Compound  Space group  Case  Functional  Remark  Result
Co/Si-terminated CoSi(100) with one Co atom 3.0 Å below the surface replaced by Ni  -  -  rev-vdW-DF2  this method missed its lab check on pure metals  segregation energy (from the like site 4.3 Å deep, negative if this site is favored) -0.03 eV
As in place of one Si atom in the top plane of the Si-terminated IrSi(011) surface  -  axes b < a < c  RPBE on rescaled rev-vdW-DF2 geometries  the same calculation in rev-vdW-DF2 missed its lab check on pure metals; reference state: a whole plane shifted sideways, so it may depend on the slab's size  segregation energy (from the like site 4.5 Å deep, negative if this site is favored) -0.93 eV
ZnTe (zinc telluride)  F$\bar{4}$3m  scandium on a zinc site at a coherent twin boundary (CTB) on (111), rotational twin, defect charge q = +1  HSE06 on r²SCAN geometries  not checked against measurements  segregation energy (on the site nearest the fault plane, negative if bound, from the side of the polar fault on which the guest's energy is lower) -0.021 eV; segregation energy (on the lowest site near the fault, negative if bound, from the side of the polar fault on which the guest's energy is lower) -0.027 eV
GaN  P63mc  interstitial H at the I2 stacking fault on (0001), charge +1  PBEsol on r²SCAN geometries  not checked against measurements  segregation energy (on the lowest site in the fault, negative if bound, from the side of the polar fault on which the guest's energy is lower) 0.015 eV; segregation energy (on the lowest site near the fault, negative if bound, from the side of the polar fault on which the guest's energy is lower) -0.014 eV
InAs (indium monoarsenide)  F$\bar{4}$3m  germanium on an indium site at a coherent twin boundary (CTB) on (111), rotational twin, defect charge q = +1  PBEsol on r²SCAN geometries  not checked against measurements  segregation energy (on the site nearest the fault plane, negative if bound, from the side of the polar fault on which the guest's energy is lower) 0.019 eV; segregation energy (on the lowest site near the fault, negative if bound, from the side of the polar fault on which the guest's energy is lower) -0.004 eV
Rh  Fm-3m  Rh vacancy at the coherent twin boundary on (111)  RPBE on r²SCAN geometries  not checked against measurements  segregation energy (on the site nearest the fault plane, negative if bound) -0.130 eV
GaP  F-43m  C on P's site at the intrinsic stacking fault on (111), charge -1  HSE06 on r²SCAN geometries (VASP)  not checked against measurements; uncertain by about 0.005 eV from the potential step across the fault  segregation energy (on the site nearest the fault plane, negative if bound, from the side of the polar fault on which the guest's energy is lower) 0.044 eV; segregation energy (on the lowest site near the fault, negative if bound, from the side of the polar fault on which the guest's energy is lower) 0.004 eV
Pt (platinum)  Fm$\bar{3}$m  hafnium on a platinum site at a coherent twin boundary (CTB) on (111)  PBEsol on r²SCAN geometries  not checked against measurements  segregation energy (on the site nearest the fault plane, negative if bound) -0.041 eV; segregation energy (on the lowest site near the fault, negative if bound) -0.099 eV
Ni/Si-terminated NiSi(111) with one Ni atom 1.7 Å below the surface replaced by Zr  -  zirconium atom shifts off its nominal site on relaxing, crystal axes b < a < c  BEEF-vdW on rescaled rev-vdW-DF2 geometries  the same calculation in rev-vdW-DF2 missed its lab check on pure metals; a whole plane shifted sideways, so it may depend on the slab's size; metastable, as a structure with a displaced host atom lies lower; reference state: metastable, as a structure with a displaced host atom lies lower  segregation energy (from the like site 4.0 Å deep, negative if this site is favored) -1.28 eV
Ag (metallic silver)  Fm$\bar{3}$m  Ag-site Pd at the energy barrier top for 1/6[11$\bar{2}$] shear on (111)  PBEsol on r²SCAN geometries  not checked against measurements  segregation energy (on the site nearest the fault plane, negative if bound) 0.040 eV; segregation energy (on the lowest site near the fault, negative if bound) 0.000 eV
Ru  P63/mmc  Ca on Ru's site at the top of the slip by 1/3[-12-10] on (10-10)  PBEsol on r²SCAN geometries  not checked against measurements  segregation energy (on the site nearest the fault plane, negative if bound) -1.266 eV
TiSi2  Fddd  Ru on Ti's site at the stacking fault on (001), with a shift of 1/4[110], axes b < a < c  r²SCAN  not checked against measurements  segregation energy (on the site nearest the fault plane, negative if bound) -0.146 eV
Ge (germanium)  Fd$\bar{3}$m  In_Ge at the (111) extrinsic stacking fault, q = 0, including its carrier, as in heavily doped material  HSE06 on r²SCAN geometries (VASP)  not checked against measurements; the cell has little or no gap  segregation energy (on the site nearest the fault plane, negative if bound) -0.035 eV; segregation energy (on the lowest site near the fault, negative if bound) -0.058 eV
ZnO (zinc monoxide)  P6$_{3}$mc  vacancy on the O site at the (0001) I$_{2}$ SF, net charge 0 e  r²SCAN  not checked against measurements  segregation energy (on the site nearest the fault plane, negative if bound) -0.013 eV; segregation energy (on the lowest site near the fault, negative if bound) -0.015 eV
GaAs (gallium monoarsenide)  F$\bar{4}$3m  Sb_As at the (111) extrinsic stacking fault, net charge 0 e  PBEsol on rescaled r²SCAN geometries (VASP)  not checked against measurements  segregation energy (on the site nearest the fault plane, negative if bound) -0.009 eV; segregation energy (on the lowest site near the fault, negative if bound) -0.015 eV
BN (boron nitride)  F$\bar{4}$3m  lithium interstitial at an intrinsic-type stacking fault with (111) fault plane, net charge +1 e  HSE06 on r²SCAN geometries  not checked against measurements  segregation energy (on the lowest site in the fault, negative if bound, from the side of the polar fault on which the guest's energy is lower) -0.652 eV
AlN (aluminium nitride)  P6$_{3}$mc  As substituting for Al at the I1 intrinsic stacking fault on (0001), net charge 0 e  r²SCAN  not checked against measurements; a lower structure may be missing  segregation energy (on the site nearest the fault plane, negative if bound) -0.262 eV; change in the fault energy per 1% of sites (estimated for a dilute random solution) -2.9 mJ/m²
Cu  Fm-3m  Y on Cu's site at the top of the slip by 1/2[1-10] on (110)  RPBE on r²SCAN geometries  not checked against measurements; the reference site may not be converged  segregation energy (on the site nearest the fault plane, negative if bound) -0.598 eV
GaSb (gallium(III) antimonide)  F$\bar{4}$3m  aluminum on a gallium site at a coherent twin boundary (CTB) on (111), rotational twin, defect charge q = 0  r²SCAN  not checked against measurements  segregation energy (on the site nearest the fault plane, negative if bound) -0.004 eV; segregation energy (on the lowest site near the fault, negative if bound) -0.008 eV; change in the fault energy per 1% of sites (estimated for a dilute random solution) -0.1 mJ/m²
AlAs (aluminium arsenide)  F$\bar{4}$3m  Mg_Al at the (111) intrinsic stacking fault, net charge -1 e  PBEsol on r²SCAN geometries  not checked against measurements  segregation energy (on the site nearest the fault plane, negative if bound, from the side of the polar fault on which the guest's energy is lower) -0.007 eV; segregation energy (on the lowest site near the fault, negative if bound, from the side of the polar fault on which the guest's energy is lower) -0.016 eV
InP (indium monophosphide)  F$\bar{4}$3m  substitutional S on the P sublattice at an anti-phase boundary on (110), laterally displaced from the ideal structure, net charge +1 e (e > 0)  HSE06 on r²SCAN geometries  not checked against measurements  segregation energy (on the site nearest the fault plane, negative if bound) 0.591 eV; segregation energy (on the lowest site near the fault, negative if bound) -0.060 eV
AlP (aluminum monophosphide)  F$\bar{4}$3m  Te_P at the (111) intrinsic stacking fault, net charge +1 e  HSE06 on r²SCAN geometries (VASP)  not checked against measurements; uncertain by about 0.005 eV from the potential step across the fault  segregation energy (on the site nearest the fault plane, negative if bound, from the side of the polar fault on which the guest's energy is lower) 0.038 eV; segregation energy (on the lowest site near the fault, negative if bound, from the side of the polar fault on which the guest's energy is lower) -0.014 eV
Ir  Fm-3m  V on Ir's site at the intrinsic stacking fault on (111)  PBEsol on r²SCAN geometries  not checked against measurements  segregation energy (on the site nearest the fault plane, negative if bound) -0.278 eV
Mo (molybdenum)  Im$\bar{3}$m  Mo-site Li at the energy barrier top for 1/2[11$\bar{1}$] shear on (112)  RPBE on r²SCAN geometries  not checked against measurements  segregation energy (on the site nearest the fault plane, negative if bound) -0.456 eV
RuAl (ruthenium monoaluminide)  Pm$\bar{3}$m  substitutional Pt on the Ru sublattice at an anti-phase boundary on (110), R = 1/2[1$\bar{1}$1], after in-plane sliding away from the ideal structure  r²SCAN  not checked against measurements  segregation energy (on the site nearest the fault plane, negative if bound) 0.603 eV; segregation energy (on the lowest site near the fault, negative if bound) -0.032 eV
single W-for-Sc substitution in the terminating Sc plane of ScSi(010)  -  axes c < a < b  RPBE on rescaled rev-vdW-DF2 geometries  the same calculation in rev-vdW-DF2 missed its lab check on pure metals; reference state: run without spin, though it may be magnetic  segregation energy (from the like site 4.8 Å deep, negative if this site is favored) 0.41 eV
InN  P63mc  N vacancy at the I1 stacking fault on (0001), charge +1  r²SCAN  not checked against measurements  segregation energy (on the site nearest the fault plane, negative if bound, from the side of the polar fault on which the guest's energy is lower) 0.047 eV; segregation energy (on the lowest site near the fault, negative if bound, from the side of the polar fault on which the guest's energy is lower) 0.000 eV
Al$_{3}$Sc (scandium trialuminide)  Pm$\bar{3}$m  Sc-site Ta at the (111) superlattice intrinsic stacking fault, fault vector 1/3[$\bar{1}$$\bar{1}$2]  PBEsol on r²SCAN geometries  not checked against measurements; the reference site may not be converged  segregation energy (on the site nearest the fault plane, negative if bound) 0.035 eV; segregation energy (on the lowest site near the fault, negative if bound) -0.052 eV
Br substituting for one Si atom at a depth of 2.6 Å in Si-terminated RhSi(011) (MnP structure)  -  c > a > b cell setting  r²SCAN+rVV10 on rescaled rev-vdW-DF2 geometries  the same calculation in rev-vdW-DF2 missed its lab check on pure metals; reference state: a whole plane shifted sideways, so it may depend on the slab's size  segregation energy (from the like site 4.2 Å deep, negative if this site is favored) 0.71 eV
Al (aluminium)  Fm$\bar{3}$m  Al-site Fe at the energy barrier top for 1/6[11$\bar{2}$] shear on (111)  RPBE on r²SCAN geometries  not checked against measurements; the reference site may not be converged  segregation energy (on the site nearest the fault plane, negative if bound) 0.120 eV; segregation energy (on the lowest site near the fault, negative if bound) -0.033 eV
ZnSe (zinc monoselenide)  F$\bar{4}$3m  Mn_Zn at the (111) intrinsic stacking fault, net charge 0 e  r²SCAN  not checked against measurements  segregation energy (on the site nearest the fault plane, negative if bound) -0.018 eV; change in the fault energy per 1% of sites (estimated for a dilute random solution) -0.3 mJ/m²
MoSi$_{2}$ (moly disilicide)  I4/mmm  Al replacing Si at a stacking fault with (110) fault plane, fault vector 1/4[1$\bar{1}$1]  PBEsol on r²SCAN geometries  not checked against measurements  segregation energy (on the site nearest the fault plane, negative if bound) -0.120 eV